rhombohedral BaSrPCl in R3m, No. 160 by PET-MAD-S 1.6 (machine-learned potential) -> minimum optical phonon frequency ω_min at the Γ point (imaginary modes negative) 84.81 1/cm, average lattice thermal conductivity at 300 K 1.736 W m⁻¹ K⁻¹, κL (⊥ c, 300 K) 2.146 W m⁻¹ K⁻¹, κL along the c axis at 300 K 0.918 W m⁻¹ K⁻¹, isotopically pure lattice thermal conductivity κ_pure at 300 K, averaged over x, y and z 1.745 W m⁻¹ K⁻¹